| Compound | Space group | Case | Functional | Remark | Result |
|---|---|---|---|---|---|
| NiSc | Pm-3m | (001) in-plane biaxial strain of -3% | DFT-r2SCAN | doubtful | energy relative to the unstrained cell 19.16 meV/atom |
| ordered W₀.₅Mo₀.₅N | P-3m1 | (11-20) in-plane biaxial strain of -1% | SevenNet-0 (machine-learned potential) | - | energy relative to the unstrained cell 3.996 meV/atom; mean in-plane stress, positive in tension -6.178 GPa |
| C₂MgSc₂ | P-6m2 | (0001) in-plane biaxial strain of +1% | AM05 | - | energy relative to the unstrained cell 2.190 meV/atom; mean in-plane stress, positive in tension 2.351 GPa |
| rhombohedral BTO | - | [0001] axis strained uniaxially by -1% | DFT-PBE | - | energy relative to the unstrained cell 0.959 meV/atom; uniaxial stress, positive in tension -2.030 GPa |
| ordered Sn₀.₈₇₅Si₀.₁₂₅ | P3m1 | (10-10) biaxial strain, ε∥ = +1.5%, ε⊥ = 0 | r2SCAN+D3(BJ)-ATM | - | energy relative to the unstrained cell 5.129 meV/atom; mean in-plane stress, positive in tension 1.599 GPa |
| ScInNb2S4Se4 | - | sheet, +1% biaxial strain in its plane | DFT-r2SCAN | - | energy relative to the unstrained cell 1.196 meV/atom; mean in-plane stress, positive in tension 0.575 N/m |
| NbO₅V | Pm | (001) in-plane biaxial strain of +0.8% | PET-OMat-S+D3(BJ) (machine-learned potential) | - | energy relative to the unstrained cell 1.301 meV/atom; mean in-plane stress, positive in tension 1.972 GPa |
| 51R-silicon carbide | - | [0001] axis strained uniaxially by -0.75% | Tersoff (force field) | - | energy relative to the unstrained cell 0.997 meV/atom; uniaxial stress, positive in tension -4.240 GPa |
| Ni2GeSi | Pmm2 | +2.4% uniaxial strain along [001], other dimensions held | MACE-MPA-0 (machine-learned potential) | - | energy relative to the unstrained cell 7.532 meV/atom; uniaxial stress, positive in tension 7.620 GPa |
| Co2Cu | P-3m1 | -2% biaxial strain in the (0001) plane | MEAM (force field) | - | energy relative to the unstrained cell 9.853 meV/atom; mean in-plane stress, positive in tension -7.250 GPa |
| PbSSeSn | P4/mmm | [110] axis strained uniaxially by +1% | LAK | - | energy relative to the unstrained cell 0.935 meV/atom; uniaxial stress, positive in tension 1.020 GPa |
| RhSi (rhodium silicide) | P2₁/c | (100) in-plane biaxial strain of -1% | DFT-PBE | - | energy relative to the unstrained cell 3.254 meV/atom; mean in-plane stress, positive in tension -3.802 GPa |
| GaPt₂Sb | Pmn2₁ | (001) biaxial strain, ε∥ = +2.4%, ε⊥ = 0 | PET-OMAD-S (machine-learned potential) | - | energy relative to the unstrained cell 19.02 meV/atom; mean in-plane stress, positive in tension 6.728 GPa |
| NbO₅Ta | Pmm2 | [001] axis strained uniaxially by -1% | SevenNet-0+D3(BJ) (machine-learned potential) | doubtful | energy relative to the unstrained cell 1.151 meV/atom; uniaxial stress, positive in tension -2.879 GPa |
| MoSe₂ (molybdenum diselenide) | - | nanosheet, +1.5% in-plane biaxial strain | PET-OMat-S+D3(BJ) (machine-learned potential) | - | energy relative to the unstrained cell 5.705 meV/atom; mean in-plane stress, positive in tension 1.904 N/m |
| Cu3HgC | Pm-3m | +1.2% biaxial strain in the (001) plane | DFT-PBE | - | energy relative to the unstrained cell 2.533 meV/atom; mean in-plane stress, positive in tension 2.651 GPa |